free-standing rutile (P42/mnm) TiO₂(001) slab with 10 cation layers, cell: 2×2, cell area: 84 Å², H₂O uptake: 4 per face per cell by one-shot HSE06 on r2SCAN+rVV10 orbitals and geometries (remark: not checked against measurements; sensitive to the arrangement of H; the k-mesh can miss a band edge) -> mean ionization potential (IP) of the top and bottom surfaces 7.42 eV
Σ51 (772)[1-10] symmetric tilt grain boundary in bcc Ta by r2SCAN + Landauer transport (remark: this method missed its lab check; may depend on the cell's size) -> resistance–area product (RA) 0.806 fΩ m², average probability of electron reflection 58.0 %, Landauer conductance per unit area 0.7198 ×10¹⁵ S/m²
ZrO₂:(Lu,Nb) in the polar Pca2₁ phase, on 3.12% and 3.12% of cation sites respectively, cell and ions relaxed to zero stress, single Zr₃₀LuNbO₆₄ SQS cell by DFT-LDA (remark: not checked against measurements) -> isotropic aggregate bulk modulus, (KV + KR)/2 222 GPa, shear modulus (Voigt–Reuss–Hill average) 109 GPa
HfBr₄ adsorbed on Cl-terminated Si(100)-(2×1) with one Cl per dimer atom, molecular adsorption, coverage 0.85 nm⁻² by r2SCAN+rVV10 (remark: at best metastable, as a reacted form is lower in r2SCAN+rVV10) -> sum of the net atomic Bader charges over the adsorbate 0.02 e, vacuum level shift upon adsorption 0.08 eV
gas-phase reaction Ir(C5Me5)(CO)2 + NH3 → Ir(NH2)(CO)2 + C5Me5H by PBE0-D3(BJ) (remark: not checked against measurements) -> ΔrH(298 K) 164.3 kJ mol⁻¹, reaction entropy at a temperature of 298 K and a pressure of 1 bar 37 J/(mol K)
monoclinic hafnium(IV) oxide, Pd at the Hf position, spin state with total moment 2 μB for defect charge +2 and 1 μB for defect charge +1 by HISS (remark: the host also self-traps holes; such values missed their lab check) -> optical ionization energy (vertical) for hole detrapping from charge +2 1.85 eV
β-Si₃N₄(0001) with NH₂ and NH coverages of 6.0 and 6.0 nm⁻², etch step (*N)2(*NH)Si(OH) + HF(g) + H2O(g) → (*N)2(*NH)SiF + H2O(g) + H2O(g) (HF replacing OH, with H2O as the proton's relay), cell area 1.50 nm² by HSE06-D3(BJ)//r2SCAN+rVV10 with a ωB97M-V cluster correction (remark: r2SCAN+rVV10 missed its lab check on barriers; a higher saddle may lie on the way) -> activation energy from the adsorbed state 1.74 eV, barrier height relative to the separated reactants 0.53 eV, reverse barrier height measured from the adsorbed product state 1.72 eV
Mo(110)/Hf₀.₅Zr₀.₅O₂(100)/Mo(110) heterostructure in short circuit with Hf₀.₅Zr₀.₅O₂ in the P42/nmc phase, 8 cation planes thick, ordered alloy, clamped to the polar phase's lattice, pseudocubic indices, fourfold axis in the plane along the polar phase's long axis, bcc Mo strained to fit the film, abrupt single-domain model by TASK on r2SCAN+rVV10 geometries (remark: the same calculation in HSE06 missed its lab check) -> n-type Schottky barrier height ΦBn (mean of the two interfaces) 1.40 eV, hole barrier height averaged over both interfaces 4.12 eV
an isolated pair of neutral V and Lu atoms, lowest electronic state found by scalar-relativistic r2SCAN -> HOMO level at 0.3 Å separation -5.13 eV, HOMO level at 0.35 Å separation -6.19 eV, HOMO level at 0.4 Å separation -5.94 eV, HOMO level at 0.45 Å separation -5.81 eV, HOMO level at 0.5 Å separation -5.57 eV, HOMO level at 0.6 Å separation -5.18 eV
formation of the TaCl₄⁺/F⁻ ion pair in electron collisions with free TaFCl₄ molecules by ωB97M-V//ωB97X-D3(BJ) (remark: not checked against measurements) -> 0 K thermochemical limit for the reaction 9.19 eV
two H trapped at one O vacancy in amorphous In–Zn–O with an In:Zn cation ratio of 1:3, site-averaged by HISS (remark: a learned potential made the glass; not checked against measurements) -> transition level (0/2+) below Ec -0.47 eV, E_CBM − ε(+2/0), with any energy-lowering hop made in each charge state -0.38 eV
cleavage of the CuCl–N₂ bond in gas-phase CuCl(N₂) by CCSD(T)//ωB97X-D3(BJ) (remark: not checked against measurements) -> 0 K bond dissociation energy 1.21 eV